Formula  Symmetry  Functional  Result
CaZnGe2  R-3m  AM05  heat of formation -0.22 eV atom⁻¹
Au$_2$Cd$_3$  P$\bar{3}$m1  r2SCAN  computed band gap 0.00 eV